Crystal, Space group, Method, V/N [A^3/atom]
BaIrCl6, C2/c, r2SCAN+rVV10, 26.2
Sr₂Ca₂Sb₂S, "I4/mmm, no. 139", r2SCAN+rVV10, 32.6